DFT results

Compound; Symmetry; Functional; Mean bond length at the Se site for 2-fold coordination [Å]; Mean bond length at the Te site for 2-fold coordination [Å]
Pd₂K₄TeSe₃; Cm, No. 8; HSE06 hybrid DFT; 2.505; 2.610
SnPdTeSe₃; P2₁, No. 4; DFT (PBEsol); 2.545; 2.716